Calculated properties

Calculations on a free-standing 0.36 nm thick (101) film of Os2Al3 in I4/mmm (6 atomic layers, both faces Al-terminated and cut 0.59 Å above the next Al layer, 300 K, current along [010]) with PBEsol + non-self-consistent spin-orbit coupling on rescaled r2SCAN geometries (remark: not checked against measurements) yield a conductance per unit width in the ballistic limit of 2.67 G₀/nm, an area-normalized ballistic conductance of 0.568 ×10¹⁵ S/m², a ratio of ballistic conductance per cross-sectional area to that of the bulk of 1.00 and a σ/σ$_{bulk}$ (same constant τ) of 0.651.